Computed values

ordered NiGe₀.₂₅Si₀.₇₅(010) surface [Pmn2₁], 10.4 Å film / DFT-r2SCAN / surface energy γ 2.32 J/m²
CoNi₂ [Immm] / DFT-HSE06 (remark: doubtful: it includes the strain energy of another functional's geometry) / E_form -0.08 eV/atom
ordered Ba₁.₅Sr₁.₅Mg [Immm] / DFT-r2SCAN / lattice constant a 6.069 angstrom / lattice constant b 6.096 angstrom / c 21.86 angstrom / mass per unit volume 2.971 g/cm3 / mean NN distance 3.829 angstrom / shortest interatomic distance d_min 3.657 angstrom
MoPt(101) surface [P4/mmm], 11.3 Å film / r²SCAN+SOC / surface energy γ 2.37 J/m²
AgGe₂As₃ [Cc] / MS0 / computed bandgap 0.00 eV
Rb3NiO2 [P41212], neutral Rb vacancy (4-fold site), 24-atom cell / DFT-r2SCAN / total spin moment m_s of the cell 5 μB / maximum local spin moment 1.046 μB
BaNi2Ge [R-3m] / DFT (LDA) (remark: doubtful: it includes the strain energy of another functional's geometry) / E_form -0.41 eV/atom
RhPt₄(10-11) surface [R-3m], 9.5 Å film / DFT-r2SCAN / surface energy γ 2.06 J/m²
Bi₃Se₃O [P6₃/m] / DFT-PBEsol / second-order elastic constant C44 0.99 GPa / Voigt-Reuss-Hill Poisson ratio ν_VRH 0.400
Ag2SnSSe2 [Cm], Hg substituting for Ag, 1 in 12 / DFT-PBEsol (remark: doubtful) / energy of substitution 0.16 eV
TaWN [P31m] / DFT-PBEsol / average DOS within approximately ±0.4 eV of the Fermi level 0.484 states/eV per atom
YPt2Cu [P4/mmm], neutral H interstitial, 32-atom cell / vdW-DF3-opt2 / average DOS within approximately ±0.4 eV of the Fermi level 0.214 states/eV per atom
V₂W [Fd-3m], neutral vanadium antisite on the tungsten site, 24-atom cell, W-rich / MS0 / energy of formation 0.22 eV
Zr₄BN₂ [Cmcm], substitutional fluorine impurity at the nitrogen site (F_N), 1 in 12 / DFT-HSE06 / energy of substitution 0.35 eV
WB₂(11-20) surface [R-3m], 9.0 Å film / vdW-DF3-opt2 (remark: doubtful: it includes the strain energy of another functional's geometry) / surface energy γ 3.31 J/m²
CuPt₇Au [Imm2] / BEEF-vdW (remark: doubtful: it includes the strain energy of another functional's geometry) / mixing energy relative to Pt₈Au and Cu₈Au in the Immm structure -35.93 meV atom⁻¹
Mg₂YGa₄(001) surface [C2/c], 11.5 Å film / DFT-PBEsol / mean NN distance 2.633 angstrom / geometric slab thickness excluding atomic radii 10.84 angstrom / shortest interatomic distance d_min 2.454 angstrom
LaY₂Ni₄Zn₂ [C2/m] / SevenNet-0 (machine-learned potential) / Hill shear modulus 20.46 GPa / VRH Young's modulus 56.82 GPa / Voigt-Reuss-Hill Poisson ratio ν_VRH 0.389 / v_L (polycrystal) 4.054 km s⁻¹ / v_t (polycrystal) 1.730 km s⁻¹ / elastic-constant Debye temperature T_D 220.5 K
ScO₂(010) surface [C2/m], 10.1 Å film / DFT-HSE06 / surface energy γ 1.45 J/m²
Hf₆AlInP₂ [Amm2] / WC (remark: doubtful: it includes the strain energy of another functional's geometry) / E_form -0.65 eV/atom
SnSi₄Ge₄C [Cm] / DFT-PBEsol / bulk modulus K 84 GPa
L12 CrPt₃, substitutional magnesium impurity at the chromium site (Mg_Cr), 1 in 8 / DFT-r2SCAN / lattice constant a 3.899 angstrom / doped-site bond distance d_avg, averaged over the 12 nearest neighbours 2.770 angstrom / volumetric strain based on volume per atom 0.386 %
CaAg₆In₆ [C2/m] / DFT-r2SCAN / lattice constant a 11.38 angstrom / lattice constant b 9.698 angstrom / c 5.745 angstrom
GeSi₂ [P-4m2], neutral vacant silicon site (Va_Si) (site 2 of 5), 48-atom cell / DFT-HSE06 / computed gap between the highest occupied and lowest unoccupied levels 0.000 eV
Pd₂B(110) surface [Pnnm], 10.4 Å film / DFT-r2SCAN / mean NN distance 2.088 angstrom / geometric slab thickness excluding atomic radii 9.484 angstrom / shortest interatomic distance d_min 2.044 angstrom
YAgOSe [R-3m], (11-20) surface, 9.9 Å film / DFT-r2SCAN / E_vac − E_CBM 3.87 eV
Pd₂AuIn [P4/mmm] / DFT-PBEsol / average DOS within approximately ±0.4 eV of the Fermi level 0.224 states/eV per atom
HfZr₂Zn₃ [P4/mmm], neutral vacant zirconium site (Va_Zr), 24-atom cell / DFT-HSE06 / average DOS within approximately ±0.4 eV of the Fermi level 0.512 states/eV per atom
In₂Ga₂AlAs₅ [I-4m2], neutral vacant arsenic site (Va_As) (next to 2 Ga and 2 In), 30-atom cell / DFT-HSE06 / computed largest gap near E_F 0.803 eV / computed gap between the highest occupied and lowest unoccupied levels 0.000 eV
BaSn₂O₃(110) surface [C2/c], 5.0 Å film / r²SCAN+D3(BJ) / valence band maximum below the vacuum level 4.86 eV
BaBOF3 [P21/c], Se substituting for F (site 2 of 3), 1 in 24 / DFT-PBEsol / total spin moment m_s of the cell 1 μB
Ca₂PdAu [P4/mmm] / HSE03 / average DOS within approximately ±0.4 eV of the Fermi level 0.388 states/eV per atom